DFT results

| formula | case | functional | remark | result |
|---|---|---|---|---|
| elementary step Al(CH3)3Cl* → Al(CH3)2Cl* + CH3* over Al/Cu-terminated CuAl2(101) (θ phase) | - | rev-vdW-DF2 | - | Al–C distance in the transition state, breaking bond 3.51 Å; absolute value of the transition-state imaginary frequency, frozen slab 35 cm-1; net Bader charge on the adsorbate in the activated complex -0.74 e; E_ZPE(TS) − E_ZPE(IS) 0.00 eV |
| HfF4 surface with (100) orientation | ligand transfer F* + SiCl4 → Cl* + SiFCl3, which hands Cl to a top Hf atom (originally bonded to 6 F; already with 2 Cl in place of as many F), 1.52 nm² surface cell | HSE06-D3(BJ)//r²SCAN+rVV10 | not checked against measurements | pre-reaction adsorption energy, negative for a bound state -0.44 eV |
| polar Pca2₁ ZrO2 containing La on 6.25% of cation sites together with compensating O-site vacancies on 1.56% of O sites | +3% biaxial strain relative to the polar phase's (111) plane, lowest-energy orientation for this phase, one Zr30La2O63 SQS cell | r²SCAN+rVV10 | not checked against measurements | E_rel (reference: monoclinic film) 42.2 meV per formula unit |
| dried non-crystalline SiO2 with strained, surface-exposed Si and free OH at an areal density of 1.4 nm⁻² | Si atom (bonded to H and 3 N) of intact adsorbed SiH(NMe2)3, areal coverage of 0.69 per square nanometer | PBEsol ΔSCF on r²SCAN+rVV10 geometries | not checked against measurements; one small patch, and a learned potential made the glass; the surface is metastable, as it has a lower form; at best metastable, as a reacted form is lower | Si 2p3/2 core-level shift relative to Si bonded to H and 3 N in gas-phase SiH(NMe2)3 1.28 eV |